First-principles data

With PBE0-D3(BJ)//ωB97X-D3(BJ), we obtain for gaseous Pt(CH3CH(CH3)O)F5 (remark: the singlet is spin-contaminated, so the true gap may be twice this; a species has a lower, rearranged form; strong spin-orbit coupling is left out) a singlet–triplet splitting E(S) − E(T) of 2.9 kJ mol⁻¹.